amorphous multicomponent oxide with In, Ga and Zn cations in a mole ratio of 2:1:3, Ga atom (bonded to 5 O; to 4 O without the defect; 3.16 Å from the defect) at an O vacancy holding one H (charge -1; as H on metal; the missing O was bonded to 1 In and 2 Zn; nearest metals Zn at 1.9 Å, Zn at 2.2 Å, In at 2.4 Å, In at 2.8 Å and Zn at 3.1 Å) | HSE06 on r2SCAN geometries (remark: such values missed their lab check; a learned potential made the glass; it may ionize in a larger cell; metals trap two of the electrons, and in HSE06 such forms are almost never as stable as charge +1) | quadrupole coupling C_Q of ⁷¹Ga: 13.1 MHz